- LiO6Ti2Y in R3: r²SCAN (remark: doubtful) electron effective mass 2.62 m0
- Al3CrO8Zn2 in R-3m: MS-B86bl electron effective mass 1.09 m0
- MgSc2Se4 in I-4: optPBE-vdW electron effective mass 1.49 m0
- CuGaMg2Se4 in Aem2: r²SCAN electron effective mass 0.18 m0